Simulation summary

an AuGaTe3(010) slab (No. 2) (12.8-Å-thick slab) was studied in DFT-PBEsol, where its ionisation energy equals 4.61 eV.

Within DFT-PBEsol, a Ga2Al3PAs4(11-20) slab (No. 160) (6.0-Å-thick slab) is found to have an ionisation energy of 5.30 eV.

Within HISS, a bismuth oxysulfide(001) slab (No. 58) (7.6-Å-thick slab) is found to have an ionisation energy of 5.67 eV.

Within DFT (LDA), a Sr2AuN(11-20) slab (No. 166) (7.6-Å-thick slab) is found to have an ionisation energy of 3.04 eV.

Within DFT-PBEsol, a Cs2BaCd2Te4(010) slab (No. 12) (7.1-Å-thick slab) is found to have an ionisation energy of 3.28 eV.

Within DFT-PBEsol, a MgHg2SSe2(010) slab (No. 36) (10.9-Å-thick slab) is found to have an ionisation energy of 5.68 eV.

Within TASK, a SrMgSi(100) slab (No. 62) (7.7-Å-thick slab) is found to have an ionisation energy of 3.16 eV.

a BaMgPF(101) slab (No. 129) (7.8-Å-thick slab) was studied in hybrid DFT (HSE06), where its ionisation energy equals 4.75 eV.

a zircon-type scandium vanadate(110) slab (No. 141) (12.0-Å-thick slab) was studied in vdW-DF3-opt2, where its ionisation energy equals 7.98 eV.

Within r2SCAN+D3(BJ), a Cs3Au2Br(110) slab (No. 123) (8.9-Å-thick slab) is found to have an ionisation energy of 4.24 eV.

a PbClI(100) slab (No. 129) (7.1-Å-thick slab) was studied in DFT-PBEsol, where its ionisation energy equals 6.53 eV.

Within hybrid DFT (HSE06), a CdZn3Te4(11-20) slab (No. 160) (10.9-Å-thick slab) is found to have an ionisation energy of 5.72 eV.